At the r²SCAN+U level, lanthanum uranium oxide (La<sub>3</sub>U<sub>2</sub>O<sub>10</sub>) [Cm] shows a calculated density of 8.22 g/cm3 and a signed distance to the hull of all other phases (positive above) of 19 meV atom⁻¹.
According to DFT (r2SCAN), the (001) surface plane of zirconium palladium arsenide (ZrPdAs) [Pmmn] has a vacuum work function of 3.9 eV.
According to DFT (r2SCAN), titanium germanide (TiGe<sub>64</sub>) [P-43m] has a calculated electronic band gap of 0.0 eV.
According to G₀W₀@r²SCAN, before the exciton, Mg(CH<sub>5</sub>N<sub>3</sub>)<sub>6</sub>(BH<sub>4</sub>)<sub>2</sub> [R-3] has a calculated G0W0 band gap without excitonic effects of 7.71 eV.
At the r²SCAN+rVV10 level, manganese titanium selenide (MnTiSe<sub>5</sub>) [P2<sub>1</sub>/m] shows a magnetic moment per atom of 0.0 μB per atom.
According to r²SCAN+U, BaAg2MnV2O8 [P-3] has a ΔH<sub>f</sub> of -2.1 eV per atom.
According to r²SCAN+rVV10, a neutral missing Se atom in 1T-PtSe<sub>2</sub> has a total magnetic moment change ΔM upon vacancy formation of 0.00 Bohr magnetons.
At the DFT (r2SCAN) level, the (015) surface of HfNb2Re [Immm] shows a vacuum work function of 3.9 eV.
At the DFT (r2SCAN) level, the Heusler Co<sub>2</sub>TiSn(221) surface [Fm-3m] shows a vacuum work function of 3.8 eV.
At the r²SCAN+rVV10 level, the (100) surface plane of lanthanum lead antimonide (La<sub>5</sub>Pb<sub>2</sub>Sb) [Pbam] shows a surface energy of 1.0 J m⁻².
At the DFT (r2SCAN) level, lithium zinc gallium selenide (LiZn<sub>2</sub>GaSe<sub>4</sub>) [I-42m] shows a ΔH<sub>f</sub> of -1.0 eV per atom.
According to DFT (r2SCAN), the (0001) surface plane of zirconium aluminum tin carbide (Zr<sub>4</sub>AlSnC<sub>2</sub>) [P-6m2] has a surface energy of 2.0 J m⁻².
According to DFT (r2SCAN), CdThMo3O12 [P63/m] has a magnetic moment per atom of 0.0 μB per atom.
At the the Bethe-Salpeter equation (on r²SCAN's bands, from G0W0's gap) level, In<sub>2</sub>(CN<sub>2</sub>)<sub>3</sub> [R-3c] (gap: G0W0) shows a calculated optical gap (first bright exciton, based on the G₀W₀ band gap) of 3.68 eV.
At the DD-RSH-CAM, as a correction to r²SCAN level, the (10-11) surface plane of potassium hafnium oxide (K<sub>4</sub>Hf<sub>5</sub>O<sub>12</sub>) [P-3m1] (remark: about 0.7 eV more on a face of like energy) shows an ionization energy (IE) calculated with the DD-RSH-CAM hybrid functional of 6.73 eV and an EA (DD-RSH-CAM) of 0.66 eV.
At the r²SCAN+rVV10 level, bismuth chromium oxide (Bi<sub>14</sub>CrO<sub>24</sub>) [P1] shows a calculated density of 8.75 g/cm3, a signed distance to the hull of all other phases (positive above) of 2 meV atom⁻¹ and a crystal binding energy relative to isolated atoms of 4.19 eV per atom.
At the DFT (r2SCAN) level, yttrium platinum germanide (Y<sub>2</sub>Pt<sub>9</sub>Ge<sub>3</sub>) [C2/c] shows a K<sub>0</sub> of 185 GPa.
According to r²SCAN+rVV10, PbGe<sub>3</sub>Se<sub>4</sub> [R3m] has a magnetic moment per atom of 0.0 μB per atom.
At the r²SCAN+U level, MgMnO(PO<sub>4</sub>) [Cc] shows a ΔH<sub>f</sub> of -2.6 eV per atom.
At the DFT (r2SCAN) level, gadolinium iron silicide (GdFeSi) [P4/nmm] shows a V/N of 18 Å³ per atom.
At the hybrid DFT (HSE06) level, lithium aluminum vanadium oxide (Li<sub>3</sub>Al<sub>2</sub>VO<sub>6</sub>) [C2/m] shows a calculated smallest valence-to-conduction band separation at the same k-point of 3.23 eV.
At the hybrid DFT (HSE06) level, Ga<sub>2</sub>SiS [I-42d] shows a calculated electronic band gap of 2.1 eV.
According to r²SCAN+rVV10, the (20-21) surface plane of Na-Li-Ba compound Na<sub>6</sub>LiBa<sub>2</sub> [P-3m1] has a surface energy of 0.3 J m⁻².
According to DFT (r2SCAN), Sc4FeAl3 [P4/mmm] has a V/N of 19 Å³ per atom.
At the DFT (r2SCAN) level, niobium silicide (Nb<sub>2</sub>Si) [I4/mcm] shows a ΔH<sub>f</sub> of -0.6 eV per atom.
At the DFT (r2SCAN) level, interstitial H in barium ruthenium germanide (BaRu<sub>2</sub>Ge<sub>2</sub>) [Fddd] shows a binding energy of an extra hydrogen atom to the host lattice of -0.06 eV, a volume occupied by a single inserted H atom of 3.2 Å^3 and a Δμ<sub>tot</sub> of the cell upon incorporation of a single H atom of 0.00 Bohr magnetons.
According to DFT (r2SCAN), tungsten mercury arsenide (WHg<sub>7</sub>As<sub>16</sub>) [P1] has a calculated density of 7.16 g/cm3, a signed distance to the hull of all other phases (positive above) of 179 meV atom⁻¹, a crystal binding energy relative to isolated atoms of 2.21 eV per atom and a DOS at the Fermi level of 0.19 per eV per atom.
According to DFT (r2SCAN), the Zr-Zn-Ga compound Zr<sub>2</sub>ZnGa<sub>3</sub> [Cm] has an elastic shear modulus of 75 GPa and a modulus of elasticity in tension of 185 GPa.
At the r²SCAN+rVV10 level, the (010) surface of HfBeBi [Cmcm] shows a surface energy of 0.2 J m⁻².
According to DFT (r2SCAN), the (010) surface of ε-Ag3Sn [Pmmn] has a vacuum work function of 4.3 eV.
According to DFT (r2SCAN), the (10-10) surface of Ba7CaMn4Fe4O24 [R3m] has a surface energy of 0.7 J m⁻².
According to DFT (r2SCAN), ordered Sc<sub>1.5</sub>Ga<sub>0.5</sub>N [P6<sub>3</sub>/mmc] has a calculated electronic band gap of 0.0 eV.